DFT results

PET-MAD predicts that a (001) slab of beta-molybdenum digermanide (I4/mmm) has a transition-state energy ETS for dissociative adsorption of NH₃ (ML force field for both relaxation and energies) of 0.38 eV, a MLIP molecular adsorption energy of NH₃ (MLIP-relaxed structures) of -0.80 eV and a co-adsorption energy of neighbouring NH₃ fragments from a machine-learning interatomic potential at its own optimised geometries of -0.10 eV.

PET-MAD predicts that a (11-21) slab of LuAgGe (P-62m) has a transition-state energy ETS for dissociative adsorption of NH₃ (ML force field for both relaxation and energies) of -0.34 eV, a MLIP molecular adsorption energy of NH₃ (MLIP-relaxed structures) of -1.31 eV and a co-adsorption energy of neighbouring NH₃ fragments from a machine-learning interatomic potential at its own optimised geometries of -2.62 eV.

PET-MAD predicts that the (001) surface of BaLa3Al4Ge2 (Amm2) has a transition-state energy ETS for dissociative adsorption of NH₃ (ML force field for both relaxation and energies) of -0.11 eV, a MLIP molecular adsorption energy of NH₃ (MLIP-relaxed structures) of -0.86 eV and a co-adsorption energy of neighbouring NH₃ fragments from a machine-learning interatomic potential at its own optimised geometries of -1.51 eV.

PET-MAD predicts that a (210) slab of NbCoP (Pnma) has a transition-state energy ETS for dissociative adsorption of NH₃ (ML force field for both relaxation and energies) of 0.35 eV, a MLIP molecular adsorption energy of NH₃ (MLIP-relaxed structures) of -1.16 eV and a co-adsorption energy of neighbouring NH₃ fragments from a machine-learning interatomic potential at its own optimised geometries of -0.98 eV.